With r2SCAN meta-GGA, we obtain for Ba3NF3 (space group Pm-3m) a net magnetic moment μ of 0.00 Bohr magnetons per atom.
With r²SCAN+U, we obtain for double perovskite Nd2NiMnO6 an E_form of -2.80 eV atom⁻¹.
With HSE06+D3, we obtain for CuGePS (space group R3m) a calculated energy gap of 0.67 eV.
Calculations on sarcopside-type Ni3(PO4)2(100) with r²SCAN+U yield a surface energy σ of 0.60 J/m².
With r²SCAN+rVV10, we obtain for Ag2SbSe3(013) (space group Pnma) a workfunction of 5.39 eV.
With r2SCAN meta-GGA, we obtain for ScTaC (space group P-3m1) a largest site-resolved magnetic moment of 0.09 Bohr magnetons, a magnetisation μ0M of 0.00 T, a magnitude of the spin polarisation P at the Fermi energy of 0.00 % and an energy by which FM order is favored over the best competing order of -22 meV per magnetic atom.
Calculations on Mg2Ge3O8 (space group C2/m) with r2SCAN meta-GGA yield an E_form of -2.13 eV atom⁻¹.
Calculations on SnBr2 (space group Pnma) with optB86b-vdW yield a net magnetic moment μ of 0.00 Bohr magnetons per atom.